Computed values

Crystal	Symmetry	System	Method	Result
Pt₆CuGa(2 1 1)	Fm3̄m	-	r²SCAN	E_surf 1.77 J/m2
RuBe₅	F4̄3m	-	r²SCAN	calculated energy band gap 0.00 eV
YGe₃(1 3 1)	Cmcm	-	r²SCAN	electron work function 3.90 eV
Bi₁₀As₁₄O₃₅	P1	-	r²SCAN	bulk modulus B0 24 GPa
Ba2B2O5	P21	-	r²SCAN	bulk modulus B0 63 GPa
Hf₃BN₂(0 1 0)	Immm	-	the study of adsorption in BEEF-vdW (on RPBE's structures)	σ(E_ads) of CO from the BEEF-vdW ensemble 0.25 eV
CuGa2O2(PO4)	C2/m	(110) surface	r²SCAN	E_surf 0.76 J/m2
Zr₆ON₂(0 1 2)	Pnnm	-	r²SCAN	E_surf 2.18 J/m2
Ba₃Ge₂Si₂Te	Cm	-	r²SCAN+rVV10	bulk modulus B0 31 GPa
MgZn₃TeS₃	R3m	-	r²SCANh	V/N 22.6 Å³ per atom
YWN₃	Pnma	-	r²SCAN	mass density 7.04 g/cm³; ΔE vs. competing phases -154 meV atom⁻¹; cohesive energy 6.51 eV/atom
Ag2GaAlO4	P-3m1	-	HSE06	calculated minimum direct band gap 3.79 eV; calculated band-gap energy (incl. SOC) 2.41 eV
Mo₁₆Ru₁₉Ir₁₈Zn₂₇(1 0 0)	Amm2	-	RPBE	adsorption energy of atomic carbon at the GGA-RPBE level 2.82 eV
Ta₃Au₂C₂	R3̄m	-	r²SCAN	bulk modulus B0 218 GPa
Ca₃Hf₂O₇	Cmc2₁	-	HSEsol	calculated energy band gap 6.12 eV
BeRh2S4	Fd-3m	-	G0W0 with spin-orbit coupling	calculated energy band gap 1.11 eV